ordered Mg0.5Zn0.5S (space group P-4m2), S interstitial (S(i)), in the growth environment that most promotes this defect | r2SCAN with HSE06 band edges | E_form (E_F at midgap): 1.35 eV
GaScSr2S5 (space group Cmc2_1), N substitutional on S (N(S)), 4a site (0, 0.05, 0.64), most favorable growth conditions for the defect | r2SCAN with HSE06 band edges | E_form (E_F at midgap): 2.17 eV
cubic In2O3, (111)-oriented surface, 3 O termination above 3 O and 3 O, from the bulk band edges | DFT-HSE06 | ionization potential (IP): 7.6 eV; vs observed: In2O3 (Ia-3): ionisation energy 8.15 eV
BaTe (space group P6_3/mmc), La substitutional on Ba (La(Ba)) | r2SCAN+rVV10 with HSE06 band edges (remark: further charges may be stable) | number of singly occupied orbitals in the +1 charge state: 0.00 | number of singly occupied orbitals in the 0 charge state: 1
C (space group Fd-3m), substitutional Pd impurity (Pd(C)) | r2SCAN with HSE06 band edges | (2+/+) CTL above the VBM: 1.19 eV | (2+/+) CTL below the CBM: 4.11 eV | (+/0) CTL above the VBM: 2.47 eV | (+/0) CTL below the CBM: 2.83 eV | (0/-) CTL above the VBM: 3.76 eV | (0/-) CTL below the CBM: 1.54 eV
beta-As2Te3 (space group R-3m), As and Te on each other's sites, charge: 0 | r2SCAN+rVV10 | formation energy of a pair of neighbouring anti-site defects: 0.55 eV
PtCa2O4 (space group Pbam), (100)-oriented surface, O termination above O and Ca, from the bulk band edges | DFT-HSE06 | ionization potential (IP): 5.8 eV
GeSb4S7 (space group P2_1/m), F substitutional on S (F(S)), lattice site 2e (0.39, 0.25, 0.04), growth environment where the defect forms most readily | r2SCAN+rVV10 with HSE06 band edges | E_form (E_F at midgap): 0.25 eV
Mo3BaO10 (space group P2_1/c), C substitutional on O (C(O)), 4e Wyckoff site, (x, y, z) = (0.37, 0.12, 0.11) | DD-RSH-CAM | (4+/3+) CTL above the VBM: 3.37 eV | (4+/3+) CTL below the CBM: 1.57 eV | (+/2-) CTL above the VBM: 4.23 eV | (+/2-) CTL below the CBM: 0.72 eV
CuSnF6 (space group P-1), (010) surface, ending in F over 2 F | DFT-r2SCAN | surface formation energy: 0.2 J m⁻²
Ni2.167Co0.833V2O8 (space group Cmce), random alloy | r2SCAN+U | V/N: 11 Å³/atom
chalcopyrite CuInS2 (space group I-42d) | DFT-r2SCAN | distance to the convex hull: 0.0 meV per atom | cohesion energy: 3.69 eV per atom | mass density: 4.75 g cm⁻³; vs observed: density 4.75 g/cm³ (chalcopyrite)